LDA run on orthorhombic OsOI2 (space group Immm, No. 71) finished: density of states within about 0.2 eV of the Fermi level = 0.381 states/eV per atom, mean Fermi velocity = 5.914 10⁵ m/s
PBEsol run on trigonal ZnHg2Cu3 intermetallic (space group P-3m1, No. 164) (remark: without LO-TO splitting) finished: highest zone-center phonon frequency = 172 cm-1